DFT results

According to r²SCAN, Co migration along the hcp Ru (11-23)[1-100] symmetric tilt GB (remark: this method missed its lab check; may depend on the cell's width) has an E_a along [11-2-2], with any defect formation energy included of 2.58 eV, a minimum activation energy over directions, referenced to bulk diffusion of -3.12 eV and a difference between grain-boundary and bulk activation energies plus segregation energy (lowest-barrier direction) of -3.49 eV.
At the RPBE level, Cu self-diffusion along the coincidence interface of Cu(111) with Ta-terminated trigonal Ta2N(0001) (13:9 coincidence cell, rotation angle 13.9°, Ta2N strained by -1.2% and -1.2%) (remark: the same calculation in r2SCAN missed its lab check; an idealized interface) shows an E_a along [-101], with any defect formation energy included of 1.16 eV, an E_a along [1-21], with any defect formation energy included of 1.16 eV and a minimum activation energy over directions, referenced to bulk diffusion of -0.54 eV.
According to r²SCAN, P diffusion in bulk Cu (remark: this method missed its lab check) has a total activation energy for diffusion of 1.50 eV.
At the r²SCAN level, Re diffusion along the coincidence interface of Ru(0001) with Ti-terminated TiN(111) (matched at 16:13 surface cells, rotated by 13.9°, TiN strained by 0.3% and 0.3%) (remark: this method missed its lab check; an idealized interface) shows an E_a along [2-1-10], with any defect formation energy included of 4.52 eV, an E_a along [01-10], with any defect formation energy included of 4.52 eV, a minimum activation energy over directions, referenced to bulk diffusion of -0.77 eV and a difference between grain-boundary and bulk activation energies plus segregation energy (lowest-barrier direction) of -0.83 eV.
At the r²SCAN level, S diffusion along the Σ3(112)[1-10] symmetric tilt GB in fcc Ir (remark: this method missed its lab check) shows an E_a along [1-10], with any defect formation energy included of 1.22 eV, an E_a along [11-1], with any defect formation energy included of 2.36 eV, a minimum activation energy over directions, referenced to bulk diffusion of -1.49 eV and a difference between grain-boundary and bulk activation energies plus segregation energy (lowest-barrier direction) of -2.66 eV.
According to PBEsol, B diffusion along the coincidence interface of Cu(111) with bcc Ta(110) (matched at 14:10 surface cells, rotated by 10.2°, Ta strained by 3.1% and -2.7%) (remark: the same calculation in r2SCAN missed its lab check; an idealized interface) has an E_a along [-101], with any defect formation energy included of 1.39 eV, an E_a along [1-21], with any defect formation energy included of 1.39 eV, a minimum activation energy over directions, referenced to bulk diffusion of 0.42 eV and a difference between grain-boundary and bulk activation energies plus segregation energy (lowest-barrier direction) of -1.38 eV.
At the RPBE level, O diffusion in bulk fcc Au (remark: the same calculation in r2SCAN missed its lab check) shows a total activation energy for diffusion of 0.56 eV.
At the r²SCAN level, Ta diffusion along the coincidence interface of Mo(110) with Ti-terminated TiN(111) (matched at 14:13 surface cells, rotated by 0.8°, TiN strained by 0.2% and -2.7%) (remark: this method missed its lab check; an idealized interface) shows an E_a along [-111], with any defect formation energy included of 4.49 eV, an E_a along [1-12], with any defect formation energy included of 4.49 eV, a minimum activation energy over directions, referenced to bulk diffusion of 0.01 eV and a difference between grain-boundary and bulk activation energies plus segregation energy (lowest-barrier direction) of 0.09 eV.